Calculated properties

## tetragonal B1 C2 Sc2 [I4/mmm, tetragonal], neutral interstitial N atom, 25-atom simulation cell, -0.75% equibiaxial strain parallel to (001)
GGA-PBEsol results
DOS within ~0.4 eV of E_F: 0.266 states/eV per atom

## monoclinic C1 N1 Ta1 W1 [Cm, monoclinic]
rSCAN results
remark: doubtful: it includes the strain energy of another functional's geometry
TaWN2–TaWC2 mixing energy (Pmm2 endmembers as reference): -196.2 meV atom⁻¹

## monoclinic Ag1 Nb3 [P2/m, monoclinic], neutral Ag-on-Nb antisite defect (site 1 of 2), 32 atoms per supercell
r²SCAN results
DOS within ~0.4 eV of E_F: 0.801 states/eV per atom

## HfTiO4 [P-421m]
GGA-PBE results
unit cell dimension a: 4.763 Å
lattice constant c: 6.214 Å

## orthorhombic Ga4 Pt1(110) [Ccce, orthorhombic], 10.1 Å slab
rev-vdW-DF2 results
theoretical E_g: 0.0 eV

## tetragonal ordered Zr0.5Ti0.5N(110) [P4/mmm, tetragonal], 6.7 Å slab
GGA-PBEsol results
work function φ: 2.6 eV

## SrCa2F6 [P-3m1], (10-10) surface, 13.6 Å film
HSE06@PBE results
theoretical E_g: 7.7 eV

## Sn4S3Se5 [Pm], Bi substituting for S (site 1 of 3), 1 in 6
PBE+D3(BJ) results
remark: doubtful
substitution energy E_sub: 1.3 eV

## hexagonal magnesium sulfide(10-10) [P63mc, hexagonal], 10.5 Å slab
GGA-PBE results
mean nearest-neighbour (NN) spacing: 2.378 Å
film thickness (nucleus to nucleus): 10.14 Å
minimum interatomic distance: 2.270 Å

## Nb4CN [P21/m], (010) surface, 6.2 Å film
r²SCAN results
mean nearest-neighbour (NN) spacing: 2.087 Å
film thickness (nucleus to nucleus): 4.611 Å
minimum interatomic distance: 2.013 Å

## monoclinic Cr3 Fe4(100) [C2/m, monoclinic], 8.3 Å slab
GGA-PBEsol results
remark: doubtful
surface formation energy: 3.7 J/m2

## monoclinic Mo1 Se1 Te1 [Cm, monoclinic], atomically thin sheet, 1-layer slab
PBE+D3(BJ) results
remark: doubtful
valence band maximum below the vacuum level: 4.7 eV

## Ni1 Pt1, (100)-oriented slab, ~9 Å thick ({111} of the parent cubic lattice), outermost Pt replaced by Cu
r²SCAN results
net magnetization: 0.5 μB per atom

## shandite Ni3Sn2S2
GGA-PBEsol results
E_f: -0.5 eV atom⁻¹

## orthorhombic B12 Cr1 Mo2 [Immm, orthorhombic]
GGA-PBEsol results
DOS within ~0.4 eV of E_F: 0.116 states/eV per atom
CrB4–MoB4 mixing energy (Immm endmembers as reference): 19.30 meV atom⁻¹

## hexagonal As1 Ca1 Li1(10-10) [P-62m, hexagonal], 6.2 Å slab
GGA-PBE results
mean nearest-neighbour (NN) spacing: 2.738 Å
film thickness (nucleus to nucleus): 5.072 Å
minimum interatomic distance: 2.665 Å